{"formula": "TlTaF6", "sg": "R-3m, #166", "xc": "DFT-HSE06", "calculated band gap [eV]": 7.23}
{"formula": "MgHfN2", "sg": "P3m1", "xc": "SCAN+rVV10", "volume [Å³/atom]": 12.2}
{"formula": "AuInO2", "sg": "P63/mmc, #194", "xc": "DFT-PBEsol", "energy of formation [eV/atom]": -1.04}
{"formula": "LiAs3O8", "sg": "C2/m", "case": "+1.5% biaxial strain in the (001) plane", "xc": "DFT-PBEsol", "remark": "doubtful", "hole mass (harmonic mean over directions) [m_e]": 2.842}